Computed values

We ran r²SCAN+SOC on a (001) slab of tungsten semicarbide (W$_{2}$C) (space group No. 60) (film thickness 7.8 Å) and found that its electronic DOS in a window of about ±0.2 eV centered on the Fermi energy is 0.536 states/eV per atom.
We ran PW91 on the NbTiSi$_{2}$(100) surface (space group No. 71) (film thickness 5.4 Å) and found that its electronic DOS in a window of about ±0.2 eV centered on the Fermi energy is 0.908 states/eV per atom.
When the InNi$_{2}$La$_{2}$(100) surface (space group No. 127) (film thickness 3.8 Å) is calculated with DFT (r2SCAN) (remark: doubtful), the electronic DOS in a window of about ±0.2 eV centered on the Fermi energy is 0.656 states/eV per atom.
We ran DFT-PBEsol on the Pb$_{4}$InTe$_{5}$(100) surface (space group No. 139) (film thickness 6.8 Å) (remark: doubtful) and found that its electronic DOS in a window of about ±0.2 eV centered on the Fermi energy is 0.290 states/eV per atom.
When WNbS$_{4}$ (space group No. 8) is calculated with PBE+D3(BJ), the electronic DOS in a window of about ±0.2 eV centered on the Fermi energy is 0.452 states/eV per atom.
We ran BLYP on the PbAl(100) surface (space group No. 12) (film thickness 10.6 Å) and found that its electronic DOS in a window of about ±0.2 eV centered on the Fermi energy is 0.598 states/eV per atom.
We ran DFT (LDA) on elemental silver (Ag) (space group No. 225) and found that its electronic DOS in a window of about ±0.2 eV centered on the Fermi energy is 0.276 states/eV per atom and its average Fermi velocity is 13.85 10⁵ m/s.
When a (111) film of Ni3Fe (about 8 Å thick) is calculated with DFT-PBEsol, the electronic DOS in a window of about ±0.2 eV centered on the Fermi energy is 0.859 states/eV per atom and the maximum local spin moment is 2.962 μB.
When a (0001) film of Fe3Sn (about 8 Å thick, with Si for the outermost Sn) is calculated with DFT (r2SCAN), the electronic DOS in a window of about ±0.2 eV centered on the Fermi energy is 0.859 states/eV per atom, the spin polarization ratio near the Fermi energy is -54.30 % and the maximum local spin moment is 2.864 μB.
When the TaTiC(11$\bar{2}$0) surface (space group No. 156) (film thickness 7.6 Å) is calculated with DFT (r2SCAN), the electronic DOS in a window of about ±0.2 eV centered on the Fermi energy is 0.658 states/eV per atom.
When AlGa (space group No. 39) is calculated with DFT (LDA), the electronic DOS in a window of about ±0.2 eV centered on the Fermi energy is 0.157 states/eV per atom.
We ran DFT-PBEsol on the AuCoSi$_{2}$(100) surface (space group No. 31) (film thickness 3.5 Å) and found that its electronic DOS in a window of about ±0.2 eV centered on the Fermi energy is 0.491 states/eV per atom.